DFT results

Within GGA-PBEsol, Fe2Ru9Au (P4/mmm) is found to have a formation energy of 0.2 eV/atom.
Within LDA, Sn2TaSe4Te2 (P3m1, No. 156) (remark: doubtful: it includes the strain energy of another functional's geometry) is found to have a formation energy of -0.2 eV/atom.
Rh3Pd5 (I-4m2, No. 119) was studied in PET-OMAD-S (machine-learned potential), where its formation energy equals 0.1 eV/atom.
InBPSb (P-4m2, No. 115) was studied in GGA-PBEsol, where its formation energy equals 0.2 eV/atom.
Within GGA-PBEsol, LiTmNiSn (F-43m, No. 216) is found to have a formation energy of -0.5 eV/atom.
ordered Al0.25Ga0.75Sb0.5As0.5 (R3m, No. 160) was studied in r²SCAN, where its formation energy equals -0.3 eV/atom.
Ba2TaPbO6 (P4/mmm, No. 123) was studied in MACE-MPA-0 (machine-learned potential), where its formation energy equals -2.5 eV/atom.
Within MACE-MPA-0 (machine-learned potential), Ba4YSbS8 (Cmmm) is found to have a formation energy of -1.6 eV/atom.
Within PET-OMat-S+D3(BJ) (machine-learned potential), Mg4Zn2S3Te3 (P3m1, No. 156) is found to have a formation energy of -1.0 eV/atom.
Within GGA-PBEsol, Cs2RuF6 (Fm-3m, No. 225) is found to have a formation energy of -2.4 eV/atom.
AuSn2Sb3 (Cc, No. 9) was studied in optB88-vdW (remark: doubtful: it includes the strain energy of another functional's geometry), where its formation energy equals 0.1 eV/atom.
Sn2SBr2 (R-3m, No. 166) was studied in LDA (remark: doubtful: it includes the strain energy of another functional's geometry), where its formation energy equals -0.8 eV/atom.
Cu2Fe2TeO6 (C2/m, No. 12) was studied in SOGGA (remark: doubtful: it includes the strain energy of another functional's geometry), where its formation energy equals -0.7 eV/atom.
Within r²SCAN, Ir3CuAl4 (I4/mmm, No. 139) (I4/mmm order with 42% unlike pairs) is found to have a formation energy of -0.8 eV/atom.
Within HSE, La3CuSnS7 (P63, No. 173) is found to have a formation energy of -1.7 eV/atom.
Within GGA-PBEsol, ordered In3P0.5Sb1.5Bi (Cm, No. 8) is found to have a formation energy of 0.0 eV/atom.
Y3O2 (R-3m, No. 166) was studied in LDA, where its formation energy equals -2.6 eV/atom.
Within GGA-PBEsol, HfZrCo2Zn2 (Amm2) is found to have a formation energy of -0.4 eV/atom.
Li8Sn (I4/mmm, No. 139) was studied in r²SCAN, where its formation energy equals -0.2 eV/atom.
C13H10N4S5 (C2) was studied in rVV10, where its formation energy equals 0.1 eV/atom.
Sb2OS2 (C2/m, No. 12) was studied in OFR2 (remark: doubtful: it includes the strain energy of another functional's geometry), where its formation energy equals -0.7 eV/atom.
Within PET-OMat-S (machine-learned potential), AuSnBi (P-43m) is found to have a formation energy of -0.1 eV/atom.
ordered Ba0.5Sr0.25Ca0.25S (P2/m, No. 10) was studied in GGA-PBEsol, where its formation energy equals -2.1 eV/atom.
A15 V3Au (Pm-3n, No. 223) was studied in HSE (remark: doubtful: it includes the strain energy of another functional's geometry), where its formation energy equals 0.0 eV/atom.
Within BEEF-vdW, Hf5Sb4 (I4/m, No. 87) is found to have a formation energy of -0.4 eV/atom.
Ni3Pd (Imm2) was studied in WC (remark: doubtful: it includes the strain energy of another functional's geometry), where its formation energy equals 0.1 eV/atom.
Within r²SCAN, BaPd3Ge (I4mm, No. 107) is found to have a formation energy of -0.6 eV/atom.
Within RPA@r2SCAN, MoRuSi (P-6m2, No. 187) is found to have a formation energy of -0.3 eV/atom.
Within r²SCAN, V5W3Pd4 (I4mm, No. 107) (I4mm order with 67% unlike pairs) is found to have a formation energy of -0.1 eV/atom.
Within MS2, In6NPAs4 (Pm) (remark: doubtful: it includes the strain energy of another functional's geometry) is found to have a formation energy of -0.1 eV/atom.
Within MACE-MPA-0 (machine-learned potential), Ti2Co3Si (P63/mmc, No. 194) is found to have a formation energy of -0.6 eV/atom.
Ba7As3N2 (I4/mmm, No. 139) was studied in r²SCAN, where its formation energy equals -1.0 eV/atom.